{"compound": "InMe3 adsorbed on GaAs(100)-(2×2), ending in As dimers with one H each", "system": "coverage 0.78 per nm², reacted: split into InC2H6 (on As) and CH3 (on As), 1 In-C bond opened", "method": "ωB97M-V//r2SCAN+rVV10", "remark": "not checked against measurements; other products may be lower", "reactive adsorption energy from the gas (negative if exothermic) [eV]": -1.90}
{"compound": "acetic acid adsorbed on GaN(0001), with H on three in four of the top Ga atoms", "system": "coverage 0.95 per nm², reacted: C2H5O2 (with H from the surface, on Ga)", "method": "HSE06-D3//r2SCAN+rVV10", "remark": "not checked against measurements; the slab has an unscreened polarization field; other products may be lower", "reactive adsorption energy from the gas (negative if exothermic) [eV]": -1.90}